[r2SCAN+rVV10] isolated antimony atom on a free-standing hexagonal BN monolayer with a single nitrogen vacancy, landing site when arriving from above: atoms-in-molecules (AIM) charge on Sb = 0.16 e, m_Hirshfeld(Sb) = 0.00 μ_B, total magnetization = 0 μ_B, distance of closest approach between Sb and B atoms = 2.22 Å
[r2SCAN meta-GGA] one excess Sb atom in methyl-terminated silicate glass (SiCOH) having 2 methyl groups per 3 Si atoms, in the -1 charge state, mean over the most stable site of each cell (remark: the glass is a bond-switching model): atoms-in-molecules (AIM) charge on Sb = -0.11 e, total magnetization = 0 μ_B
[rev-vdW-DF2] single Sb atom on unsupported 1H-phase TaS2 monolayer with one substitutional O at an upper-face S site, adsorbed from below: atoms-in-molecules (AIM) charge on Sb = 0.96 e, m_Hirshfeld(Sb) = 0.00 μ_B, total magnetization = 0 μ_B, distance of closest approach between Sb and S atoms = 2.52 Å, distance of closest approach between Sb and Ta atoms = 3.02 Å
[r2SCAN meta-GGA] Sb interstitial in hydrogenated amorphous silicon nitride (a-SiN:H, 20 at.% H), in the +3 charge state, mean over the most stable site of each cell (remark: the glass is a bond-switching model; the guest binds to a flaw of the glass in some cells): atoms-in-molecules (AIM) charge on Sb = 1.71 e, total magnetization = 0 μ_B
[r2SCAN+rVV10] Sb adatom on a free-standing 1H-WSe2 monolayer with a nearest-neighbour Se divacancy in the top layer, landing site when arriving from above: atoms-in-molecules (AIM) charge on Sb = -0.02 e, m_Hirshfeld(Sb) = 0.16 μ_B, total magnetization = 1 μ_B, distance of closest approach between Sb and W atoms = 2.75 Å
[r2SCAN meta-GGA] one Sb interstitial in organosilicate glass (SiCOH) with one CH3 per Si, in the +1 charge state, mean over the most stable site of each cell (remark: the glass is a bond-switching model): atoms-in-molecules (AIM) charge on Sb = 1.40 e, total magnetization = 0 μ_B
[r2SCAN on r2SCAN+rVV10 geometries] gaseous tris(dimethylamido)antimony (Sb(NMe2)3), Sb atom (bonded to 3 N), molecule in vacuo: ground-state QTAIM charge of Sb = 1.57 e, Q_Bader of Sb (final state, incl. core-hole charge) = 1.84 e
[r2SCAN+rVV10] single Sb atom on unsupported 1H-phase MoSe2 monolayer with one substitutional O at an upper-face Se site, landing site when arriving from above: atoms-in-molecules (AIM) charge on Sb = 0.14 e, m_Hirshfeld(Sb) = 2.52 μ_B, total magnetization = 3 μ_B, distance of closest approach between Sb and O atoms = 2.92 Å
[r2SCAN (VASP)] cubic GaP (F-43m, No. 216), antimony on a phosphorus site at an antiphase domain boundary lying on (110), translated along the interface relative to the ideal geometry, total charge 0: Bader charge of Sb at the site nearest the fault plane = -0.1 e, minimum Sb–P separation for the site nearest the fault plane = 2.483 Å, distance of the Sb atom from its nominal position when occupying the site nearest the fault plane = 0.06 Å, Q_Bader(Sb), far from the fault = -0.4 e, distance from Sb to its nearest Ga neighbor in the bulk-like region far from the fault = 2.553 Å, off-center displacement of Sb far from the fault = 0.00 Å
[r2SCAN meta-GGA] an extra Sb atom in amorphous Si3N4, charge +1, mean over cells' lowest sites (remark: a learned potential made the glass; the guest binds to a flaw of the glass in some cells): atoms-in-molecules (AIM) charge on Sb = 0.92 e, total magnetization = 0 μ_B
[r2SCAN+rVV10] one Sb atom on a free-standing 1H-MoS2 monolayer with a top-bottom S vacancy pair at the closest possible separation, in its adsorbed configuration: atoms-in-molecules (AIM) charge on Sb = 0.18 e, m_Hirshfeld(Sb) = 0.26 μ_B, total magnetization = 1 μ_B, distance of closest approach between Sb and Mo atoms = 2.76 Å
[r2SCAN+rVV10] one Sb atom on free-standing monolayer 1H-WS2 with two S vacancies, one in each face and as close as they can be, where it lands: atoms-in-molecules (AIM) charge on Sb = 0.14 e, m_Hirshfeld(Sb) = 0.29 μ_B, total magnetization = 1 μ_B, distance of closest approach between Sb and W atoms = 2.78 Å